* Y₆C₂PTe₃ (space group C2/m): r2SCAN meta-GGA g(EF) 0.24 per eV per atom
* Ca4Au3In (space group Pmm2): r2SCAN meta-GGA unscreened plasma frequency 3.77 eV, √⟨v_F²⟩ 4.99 ×10⁵ m/s, λ × ρ0 19.1 ×10⁻¹⁶ Ω m², lowest plasma frequency ωp 2.78 eV, maximum plasma energy ħω_p 4.53 eV, resistivity × MFP along the best axis 14.4 ×10⁻¹⁶ Ω m²